DFT results

AlN(10-10), 10.8 Å film by DFT-LDA -> valence band maximum below the vacuum level 5.87 eV; vs experiment: AlN (P63mc): ionisation energy 9.5 eV (air-exposed epitaxial film, unchanged after sputter and anneal, synchrotron ARUPS)
CdHgZnSe3(11-20) (space group P3m1), 8.4 Å film by PW91 -> valence band maximum below the vacuum level 5.61 eV
ordered Cd0.2Zn0.8Se(100) (space group I-4m2), 6.2 Å film by GGA-PBEsol -> valence band maximum below the vacuum level 5.70 eV
ordered In0.5Al0.5N(100) (space group Pna21), 8.6 Å film by PBE+D3(BJ) -> valence band maximum below the vacuum level 5.15 eV